- Ag2Bi4Mg2Sr3 (space group P-3m1), biaxially strained by -2.4% in the (0001) plane: SCAN0 calculated band gap 0.95 eV
- β-Br3CsPb: revM11 calculated band gap 7.17 eV
- CoSi (space group P213), at the lattice parameters of VSi: HSE06 hybrid DFT calculated band gap 0.00 eV
- monoclinic WO3 (space group P21/c): GW (G0W0@r2SCAN) calculated band gap 2.70 eV [experiment: band gap 2.8 eV (approximate)]
- V3S (space group I-42m): r2SCAN meta-GGA calculated band gap 0.00 eV
- stannite CdCu2GeSe4, biaxially strained by -2% in the (001) plane: HSE06 hybrid DFT calculated band gap 0.91 eV [experiment: unstrained CdCu2GeSe4 (α, stannite type, I-42m): band gap 1.2 eV]
- Cd5Sn3 (space group P4/mmm): r2SCAN meta-GGA calculated band gap 0.00 eV
- C6H9FO4 (space group P212121), at 4 GPa: HSE06+D3(BJ) (remark: doubtful: the cell isn't fully relaxed) calculated band gap 5.95 eV
- Ca2PdAu3In2 (space group P3m1), -1% biaxial strain in the (0001) plane: vdW-DF calculated band gap 0.00 eV
- ordered AgCl0.5I0.5 (space group P3m1), ε_[11-20] = +0.5%, uniaxial: GFN1-xTB (tight binding) calculated band gap 2.31 eV
- MgN5Zr4 (space group Immm): MS-PBEl calculated band gap 0.00 eV
- ordered Ba0.25Ca0.75O (space group Pm-3m): PBEsol+D3 calculated band gap 2.03 eV
- BiFS (space group P63mc): HSE06+D3(BJ) calculated band gap 2.34 eV
- ordered Mg0.5Zn0.5GaAlO4 (space group Imm2), biaxially strained by -1.5% in the (001) plane: evGW0@r2SCAN calculated band gap 6.47 eV
- Al2Cd2Se3Te2 (space group P-3m1), biaxially strained by -1.5% in the (0001) plane: PBEsol+D3 calculated band gap 0.91 eV
- 1T-PtS2 (space group P-3m1), biaxially strained by +2% in the (10-10) plane: DSH calculated band gap 1.22 eV [experiment: unstrained PtS2 (P-3m1): band gap 0.95 eV (layer-type structure)]
- HfNiSi2 (space group Pmn21), at the lattice parameters of NiPtSi2: HISS+SOC calculated band gap 0.00 eV
- AlGa2P3 (space group Cm), biaxially strained by -1% in the (010) plane: r2SCAN meta-GGA calculated band gap 1.70 eV
- CsCuF6 (space group R-3), biaxially strained by +1% in the (10-10) plane: DD-RSH-CAM calculated band gap 6.13 eV
- ordered Sn0.5Ge0.5S0.5Se0.5 (space group P2/m): HSE06 hybrid DFT calculated band gap 0.00 eV
- BaGeO3 (space group R-3m), at the lattice parameters of BaSiO3: DSH calculated band gap 6.34 eV
- ordered RbCuS0.5Te0.5 (space group Amm2), ε_[010] = +3%, uniaxial: GGA-PBEsol calculated band gap 1.26 eV
- Ag2BaO3SeSi (space group Cmm2), biaxially strained by -2% in the (100) plane: revPBE0 calculated band gap 2.34 eV
- Ag4Ba2PSn3 (space group P-4m2), sheared by +3% between the [110] and [001] axes: GAM calculated band gap 0.00 eV